Calculated properties

Task: estimate the rev-vdW-DF2//r2SCAN+rVV10 result for the etch step (*Ge)(*Si)(*SiF)SiF + HF(g) → (*Si)(*SiF)SiF2 + *GeH (HF breaking the Si-Ge back bond; Ge in place of one of the site's Si neighbours) on Si(100)-(2×1):F with one F per dimer atom (computational cell spanning 1.18 nm² in the surface plane) (remark: not checked against measurements).
Answer: adsorption energy before reaction (negative if bound) -0.34 eV and reaction energy (from the separated reactants to the product) -0.51 eV

Task: estimate the ωB97M-V//r2SCAN+rVV10 with a CCSD(T) cluster correction result for the reaction OH* + CF3COOH → O2CCF3* + H2O (surface group's replacement) on low-cristobalite SiO2(101) with 4.9 single silanol groups per square nanometre (cell cross-section 1.63 nm² parallel to the surface) (remark: not checked against measurements).
Answer: adsorption energy before reaction (negative if bound) -0.85 eV, reaction energy (from the separated reactants to the separated products) 0.06 eV, reaction energy (from the separated reactants to the adsorbed products, before desorption) -0.46 eV and desorption energy of the gaseous product 0.52 eV